Simulation summary

r²SCAN+rVV10 gives Sc in place of Al at the 180° domain wall on (21-30) in wurtzite AlN (an IDB* with a kink every 2½ cells, whose step moves those kinks, charge 0, one defect per 82 Å² of wall) (remark: not checked against measurements) a barrier to the wall stepping through the defect in the more favorable direction of 0.843 eV, a barrier to the wall stepping through the defect in the less favorable direction of 0.855 eV, an overall activation energy for the domain wall to cross the defect, easier direction of 1.116 eV, a maximum cumulative energy rise as the domain wall passes the defect, harder direction of 1.178 eV and an energy barrier for moving the defect-free domain wall over the same wall area of 1.025 eV.
ωB97M-V/SMD//B3LYP-D4 gives HF-mediated Si–O bond scission in the SiO2 model cluster Si(OSiH3)(OH)2-OH in water (3 further explicit waters, etchant at 1 mol/L, associative path) (remark: this method missed its lab check) a relative Gibbs energy of the pre-reactive complex (25 °C, separated reactants as zero) of 18.0 kJ/mol, a Gibbs free energy of the first transition state (Si-F bond formation and 2 H transfers) relative to the separated reactants at 25 °C of 54.9 kJ/mol, a Gibbs energy change from the separated reactants to the first intermediate (adduct) at 25 °C of 42.4 kJ/mol, a ΔG of TS2 vs. separated reactants (H transfer, 25 °C) of 46.4 kJ/mol, a Gibbs free energy of the second intermediate (adduct) relative to the separated reactants at 25 °C of 16.2 kJ/mol and a ΔG(separated reactants → adduct IM3) at 25 °C of 18.1 kJ/mol.
PBEsol (partly with r²SCAN force constants) + T-matrix and Boltzmann transport predicts that Nb on Mg's site in MgO in Fm-3m (neutral, 3 unpaired electrons, 1e20 defects/cm³) (remark: the same calculation in r2SCAN missed its lab check; leaves out scattering by the defect's spin or reorientation) has a lattice thermal conductivity at 300 K with a boundary scattering length of 20 nm of 16.7 W/(m K), a lattice thermal conductivity at 300 K with a boundary scattering length of 100 nm of 25.0 W/(m K) and a lattice thermal conductivity at 300 K with a boundary scattering length of 1000 nm of 32.6 W/(m K).
LAK on r²SCAN geometries gives an O atom (bonded to 2 Ga and 1 Zn; 2.89 Å from the defect) at an O vacancy holding one H (charge +1; as H on metal; the missing O was bonded to 2 In and 1 Ga; nearest metals Ga at 1.7 Å, In at 2.1 Å, Zn at 3.3 Å, In at 3.4 Å and In at 3.6 Å) in amorphous InGaZnO4 of low density (4.75 g/cm³) (remark: such values missed their lab check; a learned potential made the glass; includes a lasting rearrangement of the glass) a ¹⁷O quadrupolar coupling constant C_Q of 3.98 MHz.
BEEF-vdW on rev-vdW-DF2 geometries gives an ordered monolayer of the thiol C6H6S (R-SH → RS* + ½ H2, R = phenyl) on clean W(110) (3.54 molecules per nm², 1 per cell) (remark: not checked against measurements) an energy of reaction per attached molecule starting from the unfunctionalised substrate and the gas (negative if downhill) of -2.32 eV and a work function of the bare surface of 5.06 eV.
binary-encounter-Bethe (BEB) theory on Hartree-Fock orbitals with an ωB97M-V threshold gives gaseous WCl2(OH) (name: dichloro(hydroxo)tungsten) (remark: not checked against measurements; Hartree-Fock's electronic state may differ from DFT's) a total EI cross section (10 eV) of 0.147 Å², a total EI cross section (12 eV) of 0.440 Å², a total EI cross section (15 eV) of 1.60 Å², a total EI cross section (20 eV) of 4.55 Å², a total EI cross section (30 eV) of 8.45 Å² and a total EI cross section (50 eV) of 11.6 Å².
DD-r²SCAN predicts that fluorine replacing oxygen paired with fluorine replacing oxygen in alpha-quartz SiO2 (in its lowest form at each charge) (remark: the pair may not be bound; not checked against measurements) has a lowest principal value of the force dipole tensor at defect charge q = -2, Fermi level at the top of the valence band (positive when it dilates the crystal) of -10.1 eV, an intermediate principal value of the elastic dipole tensor (positive = expansive) for charge state -2, Fermi level at the VBM of -1.3 eV and a largest principal value of the elastic dipole tensor in charge state -2 with the Fermi level at the VBM (positive for lattice expansion) of 8.5 eV.
transition-state theory on r²SCAN+rVV10 gives the reaction Si-Si + HF → Si-F + H-Si of one molecule with one Si-Si bond in hydrogenated amorphous silicon-carbon alloy (a-SiC:H) with 42 at.% H (model composition Si40C44H60) (at one 2.4 Å bond picked as typical, with the attacked Si bonded to 1 H, 1 C and 2 Si, and the leaving Si to 3 C and 1 Si at angles of 89°, 111° and 119° to the bond) (remark: not checked against measurements; the glass is a bond-switching model; other bonds change too; may be several orders of magnitude too high; the highest of 2 saddles; no tunnelling or back reaction) a log10 of the rate constant in s⁻¹ from the pre-reaction complex at 25 °C of -19.9 and a log10(r/s⁻¹) for the per-bond rate r at 25 °C and an equilibrium gas pressure of 1 bar of -19.9.
r²SCAN+rVV10//rev-vdW-DF2 predicts that the surface reaction SiHCl2_ads → SiCl2_ads + H_ads on C54-type TiSi2(131) terminated by both Si and Ti atoms (axis convention a < b < c) (remark: not checked against measurements) has a ΔE_rxn (species adsorbed separately) of -0.48 eV.
r²SCAN gives self-trapped holes (peroxide, charge state +2) in amorphous Ga-Zn-O (Ga:Zn = 2:1) (on atoms within a few Å of an O site at the top of the valence band, originally bonded to Zn at 1.86 Å, Zn at 1.87 Å, Zn at 1.90 Å, Fermi level at the conduction band minimum, against the perfect film) (remark: a learned potential made the glass; not checked against measurements, and a related check on crystals missed; one site in one model; the holes would rather be in the valence band) a ΔE_f (charge +2) of 4.26 eV.
GGA-PBEsol predicts that wurtzite Al0.75Sc0.25N with La on 16.7% of the cation sites ((0001) film at +3% biaxial strain, one quasi-random Al28Sc12La8N48 cell, single domain) (remark: not checked against measurements) has a stiffness matrix element C11 of 195 GPa, a stiffness matrix element C12 of 112 GPa, a stiffness matrix element C13 of 111 GPa, a stiffness matrix element C33 of 149 GPa and a stiffness matrix element C44 of 78 GPa.
ωB97M-V//r²SCAN+rVV10 predicts that atomic Cl adsorbed on fluorinated rutile GeO2(110), with 5.6 terminal F and 5.6 bridging F per nm² (coverage 0.93 per nm²) (remark: not checked against measurements; depends on the slab's thickness) has an adsorption energy E_ads (negative = exothermic) of -0.12 eV and an energy of adsorption from half an isolated Cl2 molecule of 1.13 eV.
GGA-PBEsol predicts that sphalerite-structure Ga0.75Sc0.25N:La (16.7 at.% of cations) (stress-free, one quasi-random Ga28Sc12La8N48 cell) (remark: not checked against measurements) has a cell length a of 4.742 angstrom.
ωB97M-V/SMD//B3LYP-D4 gives the breaking of the Si-O bond in a cluster model of SiO2, Si(OH)3-OSiH3, on reaction with HF2⁻ in the aqueous phase (4 further explicit waters, etchant at 1 mol/L, associative path) (remark: this method missed its lab check) an E_elec(RC) rel. to isolated reactants of -55.3 kJ/mol, an electronic energy of the first transition structure (Si–F formation accompanied by H transfer) measured from the reactants at infinite separation of -28.3 kJ/mol, a ΔE_elec of the intermediate (adduct) vs. separated reactants of -48.8 kJ/mol, a ΔE(TS2, Si–O cleavage + H transfer) vs. separated reactants of -19.9 kJ/mol and an electronic energy of the product complex relative to the isolated reactants of -62.8 kJ/mol.
GGA-PBEsol predicts that the band of the symmetric Si-H stretch of SiH3 bonded to Ge (one mode per cell) at the reacting site after the step Si2H6(g) → SiH3* + SiH3* (at the two atoms of one dimer (bare Si and bare Ge)) on (2×1) Si(001) with H termination everywhere else (2.4 nm² cell) (remark: not checked against measurements; the product may have lower forms; rough, from few k-points) has an IR intensity per cell summed over both in-plane directions of 31 km/mol.
CCSD(T)//PBE0-D3(BJ) predicts that the gas-phase reaction AlH2(EtCp) → AlH + cyclo[C(CH2CH3)CHCH2CHCH] (remark: the same calculation in ωB97M-V missed its lab check) has a ΔH_rxn at 298 K of 191.3 kJ/mol.